Task: estimate the GGA-PBEsol result for GeO2 in C2221 (+2% biaxial strain in the (001) plane, other dimensions held).
Answer: mean nearest-neighbor separation 1.740 Å, shortest bond length from O to its first coordination sphere 1.727 Å and longest O–X distance (X = first-shell neighbor) 1.756 Å

Q: What does GGA-PBE give for GeSi3O8 in P3 (+2% biaxial strain in the (10-10) plane, other dimensions held)?
A: The mean nearest-neighbor separation is 1.652 Å, the shortest bond length from O to its first coordination sphere is 1.635 Å and the longest O–X distance (X = first-shell neighbor) is 1.771 Å.

Task: estimate the GGA-PBEsol result for Sc2GaN3 in P-3m1, #164 ((0001) in-plane biaxial strain of +1%, no out-of-plane cell relaxation).
Answer: mean nearest-neighbor separation 2.198 Å, shortest bond length from N to its first coordination sphere 2.172 Å and longest N–X distance (X = first-shell neighbor) 2.238 Å

Task: estimate the GGA-PBEsol result for MnFe4Co3 in Pm, #6 (-1.5% strain along [001], no Poisson relaxation).
Answer: mean nearest-neighbor separation 2.396 Å, shortest bond length from Mn to its first coordination sphere 2.394 Å and longest Mn–X distance (X = first-shell neighbor) 2.441 Å

Q: What does PBE+D3(BJ) give for InGa3Se2S2 in P3m1, #156 ((0001) in-plane biaxial strain of +3%, no out-of-plane cell relaxation)?
A: The mean nearest-neighbor separation is 2.491 Å, the shortest bond length from Ga to its first coordination sphere is 2.433 Å and the longest Ga–X distance (X = first-shell neighbor) is 2.630 Å.

Task: estimate the GGA-PBE result for CrFePtNi in P4mm, #99 (in the MoFePtNi lattice).
Answer: mean nearest-neighbor separation 2.617 Å and mean Cr-site bond distance (CN = 12) 2.653 Å

Task: estimate the GGA-PBE result for TiNb2TaC4 in P2/m, #10 ((100) in-plane biaxial strain of +2.4%, no out-of-plane cell relaxation).
Answer: mean nearest-neighbor separation 2.251 Å, shortest bond length from Ti to its first coordination sphere 2.242 Å and longest Ti–X distance (X = first-shell neighbor) 2.245 Å

Q: What does GGA-PBEsol give for Ta3Nb2C5 in C2/m, #12 ((010) in-plane biaxial strain of +2.4%, no out-of-plane cell relaxation)?
A: The mean nearest-neighbor separation is 2.243 Å, the shortest bond length from Ta to its first coordination sphere is 2.236 Å and the longest Ta–X distance (X = first-shell neighbor) is 2.279 Å.

Task: estimate the GGA-PBEsol result for TiN (in the ScN lattice).
Answer: mean nearest-neighbor separation 2.232 Å and mean Ti-site bond distance (CN = 6) 2.232 Å

Q: What does GGA-PBE give for Hf3SnO8 in Amm2, #38 (+1.5% strain along [001], no Poisson relaxation)?
A: The mean nearest-neighbor separation is 2.046 Å, the shortest bond length from Sn to its first coordination sphere is 2.046 Å and the longest Sn–X distance (X = first-shell neighbor) is 2.082 Å.

Task: estimate the GGA-PBEsol result for CuZn5O6 in P3m1, #156 (applied [11-20]–[0001] shear of +0.75%).
Answer: mean nearest-neighbor separation 1.962 Å, shortest bond length from O to its first coordination sphere 1.946 Å and longest O–X distance (X = first-shell neighbor) 2.003 Å

Q: What does GGA-PBEsol give for Na2CaOF2 in P4/mmm, #123 ((001) in-plane biaxial strain of +1%, no out-of-plane cell relaxation)?
A: The mean nearest-neighbor separation is 2.277 Å, the shortest bond length from O to its first coordination sphere is 2.277 Å and the longest O–X distance (X = first-shell neighbor) is 2.347 Å.

Q: What does GGA-PBE give for Ta3GeSi5 in Cm, #8 (in the W3GeSi5 lattice)?
A: The mean nearest-neighbor separation is 2.623 Å and the mean Ta-site bond distance (CN = 10) is 2.650 Å.

Q: What does GGA-PBEsol give for PbTiO3 in Pm-3m, #221 (in the PbZrO3 lattice)?
A: The mean nearest-neighbor separation is 2.238 Å and the mean Ti-site bond distance (CN = 6) is 2.067 Å.

Q: What does GGA-PBE give for Ga6AlN7 in C2/m, #12 (in the Sc6AlN7 lattice)?
A: The mean nearest-neighbor separation is 2.095 Å and the mean Ga-site bond distance (CN = 6) is 2.247 Å.

Task: estimate the GGA-PBE result for Pd3Ag3Sn2 in Pmm2, #25 (applied [010]–[100] shear of +4.5%).
Answer: mean nearest-neighbor separation 2.830 Å, shortest bond length from Ag to its first coordination sphere 2.837 Å and longest Ag–X distance (X = first-shell neighbor) 3.051 Å

Task: estimate the PBE+D3(BJ) result for InGa5Al2S8 in P3m1, #156 (in the InGa5Al2Se8 lattice).
Answer: mean nearest-neighbor separation 2.417 Å and mean S-site bond distance (CN = 3) 2.417 Å

Task: estimate the GGA-PBE result for an isolated sheet of GeBiSbTe4 (uniaxial strain εyy = +2%, y in-plane and ⊥ shortest lattice vector).
Answer: mean nearest-neighbor separation 3.007 Å, distance between the outermost atomic planes 11.15 Å, shortest bond length from Te to its first coordination sphere 2.845 Å, longest Te–X distance (X = first-shell neighbor) 3.328 Å and in-plane lateral strain -0.466 %

Q: What does GGA-PBEsol give for Au2ClI in P3m1 (remark: doubtful)?
A: The mean nearest-neighbor separation is 2.537 Å and the lattice parameter along the a axis is 4.275 Å.

Q: What does GGA-PBE give for NiAs-type CrSe (applied [1-100]–[0001] shear of +1.8%) (remark: not the ground state)?
A: The mean nearest-neighbor separation is 2.641 Å, the shortest bond length from Se to its first coordination sphere is 2.638 Å and the longest Se–X distance (X = first-shell neighbor) is 2.683 Å.

Task: estimate the GGA-PBE result for an isolated sheet of CdSe.
Answer: mean nearest-neighbor separation 2.768 Å, distance between the outermost atomic planes 3.260 Å, lattice parameter along the a axis 3.939 Å and mean Cd-site bond distance (CN = 5) 2.816 Å

Task: estimate the GGA-PBEsol result for CuP2 in P21/c, #14 (+2.4% strain along [010], no Poisson relaxation).
Answer: mean nearest-neighbor separation 2.222 Å, shortest bond length from Cu to its first coordination sphere 2.253 Å and longest Cu–X distance (X = first-shell neighbor) 2.447 Å

Task: estimate the GGA-PBEsol result for AgCu2Sn in Pmn21 (+1% biaxial strain in the (001) plane, other dimensions held).
Answer: mean nearest-neighbor separation 2.718 Å, shortest bond length from Cu to its first coordination sphere 2.693 Å and longest Cu–X distance (X = first-shell neighbor) 3.105 Å

Task: estimate the GGA-PBEsol result for TaWCo6 in P-6m2, #187 ((11-20) in-plane biaxial strain of -3.6%, no out-of-plane cell relaxation).
Answer: mean nearest-neighbor separation 2.388 Å, shortest bond length from Ta to its first coordination sphere 2.462 Å and longest Ta–X distance (X = first-shell neighbor) 2.532 Å